According to AMSET without the carriers' screening of phonons (r2SCAN's bands fitted to HSE06's, with spin-orbit coupling), tetragonal BeSiSb2 (I-42d, #122) has a POP share of the total hole scattering rate at 600 K (pure crystal) of 64 %, an AMSET p-type PF_best/PF_worst at 600 K and the optimal doping for the best axis of 1.1, a (S²σ)_max for hole doping along the highest-PF axis (AMSET, T = 600 K) of 58.1 μW/(cm K²), an AMSET electrical conductivity at 600 K for a hole concentration of 10¹⁹ cm⁻³ of 426 S/cm and a μh (p = 10¹⁹ cm⁻³, 600 K, AMSET) of 266 cm²/Vs.
At the r2SCAN meta-GGA level, triclinic Rb4HfO4 (P-1, #2) shows a ρ of 4.73 g/cc, a decomposition energy ΔEd (compound minus competing phases) of -73 meV/atom and an atomization energy per atom of 4.53 eV per atom.
At the r2SCAN meta-GGA level, CaPtO3 (Cmcm) shows a ΔHf of -1.80 eV per atom.
According to r2SCAN+U, trigonal NiAs2O6 (P-31m, #162) has a magnetic moment per atom of 0.00 μ_B/atom.
At the r2SCAN, with independent particles level, orthorhombic Hf2O (Pnnm, #58) shows an Im(ñ) of the film at 365 nm of 1.96 and a film n at 365 nm of 2.82.
According to r2SCAN meta-GGA, the (20-25) facet of rhombohedral NbMo6 (R-3m, #166) has a surface energy σ of 3.21 J m⁻².
According to r2SCAN meta-GGA, YCu4P2 (P42/mnm) has a phonon-limited resistivity at 300 K along the most conductive direction (r2SCAN) of 16.16 μΩ cm.
At the r2SCAN meta-GGA level, alpha-quartz GeO2 shows a magnetic moment per atom of 0.00 μ_B/atom.